DFT results

When the recoil ejection of SiF from the surface of F-substituted Cl:Si(100)-(2×1) (6.8 F/nm² replacing Cl, originally one Cl per dimer atom) (surface-normal impulse toward the vacuum on all of SiF, linked to the slab by 3 Si–Si bonds, its Si located 1.51 Å below the uppermost atom, 1.18 nm² cell at 0 K) is calculated with RPBE on r2SCAN geometries (remark: the same calculation in r2SCAN missed its lab check on differences between elements' cohesive energies), the rigid separation energy of neutral SiF from the surface (no atoms relaxed) is 5.46 eV.